DFT results

With r2SCAN+rVV10, we obtain for AgBS2 (I-42d) a calculated Eg of 2.27 eV.
Calculations on orthorhombic IrRh₂ (No. 71) with r2SCAN yield a hyperbolic bandwidth of 0.00 eV, a chroma C* of 3, a lightness index L* of 92, a red–green coordinate a* of -1, a CIELAB b* of 2 and a lowest principal plasma energy of 8.14 eV.
With r2SCAN+rVV10, we obtain for the monoclinic BiCs₃Te₃(001) surface (No. 15) an E_vac − E_VBM of 3.71 eV.
With an optimally tuned hybrid (PBE-based, with a spin-orbit correction), we obtain for orthorhombic V₃Mg₃BaTlO₁₂ (No. 74) a calculated Eg^dir − Eg (optimally tuned hybrid) of 0.18 eV.